orthorhombic CaMg3O4 (#47), neutral point defect V_{O} (site 2 of 3), 32-atom cell, chemical potentials of the pure elements by SevenNet-l3i5 (machine-learned potential) → energy of formation 6.84 eV
rhombohedral TiTaCN (#160), point defect B_{C}, 1 out of 7 by r²SCAN → energy of substitution 0.63 eV
Cs4RuO4, (010) slab, approximately 13 Å thick, indexed in the ordered unit cell, with S on the outermost O sites by AM05 → ionization energy 1.25 eV
hexagonal ScZrCu4Ga2 (#187) by GGA-PBEsol → DOS within ~0.2 eV of EF 0.416 states/eV per atom, arithmetic mean of the Voigt and Reuss shear moduli 62.57 GPa, modulus of elasticity (Hill average) 161.4 GPa, single-crystal elastic constant C11 224.7 GPa, single-crystal elastic constant C12 98.03 GPa, single-crystal elastic constant C13 70.17 GPa
Cr8Rh (I4/mmm) by GGA-PBEsol → DOS within ~0.4 eV of EF 1.056 states/eV per atom
tetragonal Pt2Ge (#139), neutral point defect V_{Ge}, 24-atom supercell, Ge-rich conditions by MACE-MPA-0 (machine-learned potential) → energy of formation 2.35 eV
monoclinic ordered YSc0.5Ga0.5N2 (#12) by HSE → computed VBM–CBM gap 1.61 eV
trigonal Ti6MnP2 (#157) by r²SCAN → a-axis lattice constant 6.821 Å, lattice parameter c 3.292 Å
ThOsSi3 (I4mm), neutral Os vacancy, 25-atom cell, from the pure elements by GGA-PBEsol → energy of formation 2.68 eV
tetragonal Ti3Se2 (#139), point defect P_{Se}, 1 out of 10 by rVV10 → DOS within ~0.4 eV of EF 0.748 states/eV per atom
orthorhombic TiTa2NiAl8 (#69) by r²SCAN → DOS within ~0.4 eV of EF 0.445 states/eV per atom
orthorhombic ZrTi2Ir2RhIn3 (#38) by PET-MAD-S 1.6 (machine-learned potential) → arithmetic mean of the Voigt and Reuss shear moduli 52.03 GPa, modulus of elasticity (Hill average) 139.1 GPa, maximum zone-centre vibrational frequency of the computational cell 252.3 cm^-1, alloy formation enthalpy from the P-62m parent compounds Zr3Ir2RhIn3 and Ti3Ir2RhIn3 16.71 meV atom⁻¹, Poisson's ratio (Hill) 0.337, polycrystalline P-wave velocity 4.440 km s⁻¹
Ag2ClI (I-42d) by r²SCAN → B0 31 GPa
tetragonal Ni8In2P (#123), point defect O_{P}, 1 out of 4 by GGA-PBEsol → DOS within ~0.4 eV of EF 0.918 states/eV per atom
orthorhombic CsCrI3 (#60), point defect Te_{I} (site 1 of 2), 1 out of 24 by HSE (remark: doubtful: it includes the strain energy of another functional's geometry) → energy of substitution 1.47 eV
LaIrRhAs2 (P4/nmm) by HSE → computed VBM–CBM gap 0.00 eV
monoclinic ordered In0.5Al0.5Se (#12) by SevenNet-0 (machine-learned potential) → mean atomic volume 31.5 Å³/atom
trigonal Ta3CrAl2C2 (#156), neutral point defect Al_{Ta} (site 3 of 3), 32 atoms per supercell by SCAN → DOS within ~0.4 eV of EF 0.405 states/eV per atom
orthorhombic MoCo2 (#63), (001) surface plane, slab thickness = 4.1 Å by WC → computed VBM–CBM gap 0.00 eV
rhombohedral InGaZnO4 (#160), point defect Ag_{In}, 1 out of 4 by HSE → computed largest gap near EF 1.750 eV, computed HOMO-LUMO gap 1.750 eV, total spin moment per cell 2 Bohr magnetons, maximum spin magnetic moment on a single atom 0.813 Bohr magnetons; vs experiment: undoped InGaZnO4 (R-3m): band gap = 3.5 eV (single crystal)
monoclinic Ni3GeSi2 (#11), (100) surface plane, slab thickness = 11.4 Å by r2SCAN+rVV10 → workfunction 4.87 eV
monoclinic Ba3LaO4 (#12), neutral point defect V_{O} (next to 5 Ba and 1 La), 32-atom cell, chemical potentials of the pure elements by GGA-PBEsol → energy of formation 6.33 eV
monoclinic Ba2Ca2MnCoN4 (#8) by PET-OMat-S (machine-learned potential) → B0 53 GPa
L12 Pd3Sn (#221), point defect Ni_{Pd}, with 4.17% nickel by GGA-PBEsol (remark: doubtful: the moment doesn't fit the electron count, so bands are partly filled on this k-mesh) → total spin moment per cell 0.572 Bohr magnetons, maximum spin magnetic moment on a single atom 0.177 Bohr magnetons